Simulation summary

r2SCAN meta-GGA run on nickel arsenide (Ni2As) in Cmc21, no. 36 finished: modulus of rigidity (G) = 57 GPa, Young's modulus E = 154 GPa
r2SCAN meta-GGA run on TiGa2 intermetallic in Cmmm, no. 65 finished: volume per atom = 15.4 A^3/atom
r²SCAN+U run on potassium niobium molybdenum fluoride (KNb2MoF6) in R-3m, no. 166 finished: ΔHf = -2.14 eV per atom
r²SCAN+U run on V3Mo2O13 in C2/m finished: net magnetic moment μ = 0.00 μ_B/atom
r2SCAN meta-GGA run on Ni13In9 intermetallic in C2/m, no. 12 finished: net magnetic moment μ = 0.00 μ_B/atom
r²SCAN+U run on TiOF in Pca21, no. 29 finished: transport spin polarization for the optimal current direction = 0.0 %, maximum altermagnetic spin splitting = 0.00 eV, mean altermagnetic spin-splitting energy ⟨ΔE⟩ = 0.000 eV, stabilization energy of the best altermagnetic state over the best non-altermagnetic state = -2.9 meV per magnetic atom
r²SCAN+U fit to orders run on NiCrO(PO4) in C2/c, no. 15, transition: Curie finished: Weiss temperature θ from a fit to spin-configuration energies = -47 K, magnon band width W_mag (fit to spin configurations) = 18 meV, spin-wave stiffness constant from a fit to the energies of magnetic configurations = 68 meV Å²
r²SCAN+rVV10 run on cesium holmium sulfide (CsHoS2) in P63/mmc, no. 194 finished: D_calc = 5.33 g/cc, energy relative to competing phases = -105 meV per atom
r²SCAN+D4 run on platinum aluminum bromide (Pt2AlBr7) in P-1, no. 2 finished: net magnetic moment μ = 0.00 μ_B/atom
r2SCAN meta-GGA run on radium barium uranium oxide (Ra2BaUO6) in P1, no. 1 finished: computed Eg = 2.53 eV
r²SCANh run on LiAs5O12 in P21/m, no. 11 finished: ΔHf = -1.32 eV per atom
r2SCAN meta-GGA run on rosiaite-type MnSb2O6 finished: incompressibility = 131 GPa